First-principles data

formula & case & method & remark & result \\
\hline
substitutional Mo on one Si site 4.4 Å below the Si-terminated (112) surface of tetragonal WSi2 & - & rev-vdW-DF2 & this method missed its lab check on pure metals & Mo-for-Si substitution energy vs. solid molybdenum and silicon 2.05 eV \\
Pt in place of one Si atom 3.0 Å below the Si-terminated NiSi2(111) surface & - & r2SCAN+rVV10 on rescaled rev-vdW-DF2 geometries & the same calculation in rev-vdW-DF2 missed its lab check on pure metals & Pt-for-Si substitution energy vs. solid platinum and silicon -0.35 eV; segregation energy E_seg with respect to the same type of site at a depth of 4.6 Å (negative if this site is favoured) 0.20 eV \\
H in place of one Ni atom 0.3 Å below the Ni/Si-terminated NiSi(111) surface & axes b < a < c, H sits at the side of the vacancy, whose formation is included & BEEF-vdW on rescaled rev-vdW-DF2 geometries & the same calculation in rev-vdW-DF2 missed its lab check on pure metals & substitution energy (H taken from gaseous ½ H2, Ni returned to ferromagnetic solid Ni) 0.95 eV; segregation energy E_seg with respect to the same type of site at a depth of 4.0 Å (negative if this site is favoured) -1.66 eV \\
substitutional Al on one Si site 0.5 Å below the Si-terminated (112) surface of tetragonal MoSi2 & - & RPBE on rescaled rev-vdW-DF2 geometries & the same calculation in rev-vdW-DF2 missed its lab check on pure metals & Al-for-Si substitution energy vs. solid aluminum and silicon 0.01 eV; segregation energy E_seg with respect to the same type of site at a depth of 4.4 Å (negative if this site is favoured) -0.17 eV \\
Ni substituting for one Rh atom at a depth of 2.2 Å in Rh(111) & - & r2SCAN+rVV10 on rescaled rev-vdW-DF2 geometries & the same calculation in rev-vdW-DF2 missed its lab check on pure metals; the slab may have a lower magnetic state & substitution energy E_sub (Ni from FM bulk Ni, Rh to bulk Rh) 0.21 eV; segregation energy E_seg with respect to the same type of site at a depth of 4.3 Å (negative if this site is favoured) -0.15 eV \\
N substituting for one Cu atom at a depth of 2.5 Å in Cu(110) & structural relaxation displaces nitrogen from the site & BEEF-vdW on rescaled rev-vdW-DF2 geometries & the same calculation in rev-vdW-DF2 missed its lab check on pure metals; metastable, as a structure with a displaced host atom lies lower & N-on-Cu defect formation energy E_f (chemical potentials: gas-phase NH3 − 3/2 H2 for N, elemental solid for Cu) 3.53 eV; segregation energy E_seg with respect to the same type of site at a depth of 3.7 Å (negative if this site is favoured) -0.07 eV \\
one Hf atom filling a single Mo vacancy 1.5 Å beneath the Si-terminated (110) facet of Mo3Si & - & r2SCAN+rVV10 on rescaled rev-vdW-DF2 geometries & the same calculation in rev-vdW-DF2 missed its lab check on pure metals & Hf-for-Mo substitution energy vs. solid hafnium and molybdenum -0.29 eV; segregation energy E_seg with respect to the same type of site at a depth of 4.1 Å (negative if this site is favoured) -0.12 eV \\
single Ge-for-Si substitution in the terminating Si plane of NbSi2(10-12) & - & r2SCAN+rVV10 on rescaled rev-vdW-DF2 geometries & the same calculation in rev-vdW-DF2 missed its lab check on pure metals & Ge-for-Si substitution energy vs. solid germanium and silicon -0.16 eV; segregation energy E_seg with respect to the same type of site at a depth of 4.1 Å (negative if this site is favoured) -0.54 eV \\
Sb substituting for one Ir atom at a depth of 1.8 Å in Ir(100) & - & rev-vdW-DF2 & this method missed its lab check on pure metals; the real surface reconstructs, unlike this one; metastable, as the impurity lies over 1 eV lower away from the site & Sb-on-Ir defect formation energy E_f (chemical potentials: gas-phase SbH3 − 3/2 H2 for Sb, elemental solid for Ir) -0.19 eV; segregation energy E_seg with respect to the same type of site at a depth of 3.8 Å (negative if this site is favoured) -0.07 eV \\
S in place of one Ti atom 1.0 Å below the Si-terminated C54-TiSi2(111) surface & axes a < b < c, S relaxes off the site & r2SCAN+rVV10 on rescaled rev-vdW-DF2 geometries & the same calculation in rev-vdW-DF2 missed its lab check on pure metals; the clean surface is partly reconstructed; metastable, as the impurity lies lower away from the site & substitution energy of S for Ti (S referenced to gas-phase H2S minus H2, Ti to solid Ti) 1.48 eV; segregation energy E_seg with respect to the same type of site at a depth of 4.7 Å (negative if this site is favoured) -2.69 eV \\
one Ru atom replacing one Al atom 4.7 Å under the Al-terminated (001) face of theta-phase CuAl2 & - & r2SCAN+rVV10 on rescaled rev-vdW-DF2 geometries & the same calculation in rev-vdW-DF2 missed its lab check on pure metals & Ru-for-Al substitution energy vs. solid ruthenium and aluminum -0.25 eV \\
Ir_Ti in a-Ti38B25N37 & arithmetic mean over sites & RPBE on r2SCAN geometries & not checked against measurements; a learned potential made the glass & E_sub (vs. bulk Ir and bulk Ti) 2.86 eV \\
Sb in place of one Si atom in the top plane of the Co/Si-terminated CoSi(100) surface & - & RPBE on rescaled rev-vdW-DF2 geometries & the same calculation in rev-vdW-DF2 missed its lab check on pure metals; the clean slab may be magnetic & Sb-on-Si defect formation energy E_f (chemical potentials: gas-phase SbH3 − 3/2 H2 for Sb, elemental solid for Si) -1.06 eV \\
N in place of one Mo atom 2.3 Å below the stepped Mo(321) surface & N relaxes off the site & RPBE on rescaled rev-vdW-DF2 geometries & the same calculation in rev-vdW-DF2 missed its lab check on pure metals; a host atom moved far off its site & N-on-Mo defect formation energy E_f (chemical potentials: gas-phase NH3 − 3/2 H2 for N, elemental solid for Mo) 1.63 eV; segregation energy E_seg with respect to the same type of site at a depth of 4.0 Å (negative if this site is favoured) -1.08 eV \\
B substituting for one Ru atom at a depth of 2.3 Å in Ru(10-11) & - & r2SCAN+rVV10 on rescaled rev-vdW-DF2 geometries & the same calculation in rev-vdW-DF2 missed its lab check on pure metals; a host atom moved far off its site & B-on-Ru defect formation energy E_f (chemical potentials: gas-phase BH3 − 3/2 H2 for B, elemental solid for Ru) 0.76 eV; segregation energy E_seg with respect to the same type of site at a depth of 4.4 Å (negative if this site is favoured) -0.21 eV \\
single P-for-Si substitution in the terminating Si plane of TaSi2(10-12) & - & RPBE on rescaled rev-vdW-DF2 geometries & the same calculation in rev-vdW-DF2 missed its lab check on pure metals & P-on-Si defect formation energy E_f (chemical potentials: gas-phase PH3 − 3/2 H2 for P, elemental solid for Si) -0.66 eV; segregation energy E_seg with respect to the same type of site at a depth of 4.2 Å (negative if this site is favoured) -0.76 eV \\